The point defect P_S in orthorhombic palladium sulfide (Pd3S) (space group Cmcm) (x_P = 25%) was studied in HSEsol, where its mean density of states in a window of roughly ±0.4 eV centred on EF equals 0.337 states/eV per atom. Within GGA-PBEsol, the neutral point defect Mg_Rh in tetragonal magnesium rhodium palladium boride (MgRh2PdB) (space group P4/mmm) (calculated in a cell of 30 atoms) is found to have a mean density of states in a window of roughly ±0.4 eV centred on EF of 0.593 states/eV per atom.